Calculated properties

## LiGa₃(111) surface (Pm3̄m), 7.0 Å thick layer
PBE results
work function φ: 3.92 eV

## SrCu2Ge2 (I4/mmm), (100) surface, 8.4 Å film
PBEsol results
work function φ: 3.98 eV

## PdTiMoS6 (Cm), sheet, 3 layers
PBE results
remark: doubtful
work function φ: 5.65 eV

## W₃Ge₂Si₄(010) surface (Fmm2), 20.8 Å thick layer
rev-vdW-DF2 results
work function φ: 4.57 eV

## TiAs(112̄0) surface (P6₃/mmc), 7.3 Å thick layer
PW91 results
work function φ: 4.28 eV

## TaSnS₄ (P2/m), 2D form, 1L
PBE+D3(BJ) results
work function φ: 5.50 eV

## L10 NiCu(110) surface, 7.1 Å thick layer
r2SCAN results
work function φ: 4.81 eV

## RuCoNi (P21/m), (001) surface, 12.3 Å film
PBEsol results
work function φ: 5.37 eV

## corundum-type V₂O₃(0001) surface (R3̄c), 7.2 Å thick layer
WC results
work function φ: 2.86 eV
experimental value: V2O3 (R-3c): work function = 4.9 eV (photoemission spectroscopy)

## ordered BaSi₁.₅Ge₀.₅(010) surface (Imm2), 7.1 Å thick layer
PBE results
work function φ: 3.20 eV

## TiCrCN(112̄0) surface (R3m), 4.4 Å thick layer
PBEsol results
remark: not the ground state
work function φ: 4.17 eV

## In₂AlP₂Sb(100) surface (I4mm), 7.4 Å thick layer
PBE results
work function φ: 4.88 eV